Calculated properties

Compound, Symmetry, System, Method, Result
Hf2Mn3Fe, R-3m, -, DFT-PBEsol, spin polarisation near the Fermi level 11.71 %; largest spin moment on one atom 1.511 μB
CoNiSi, Pnma, "Mg substituting for Si, 1 in 8", DFT-HSE06, spin polarisation near the Fermi level 1.77 %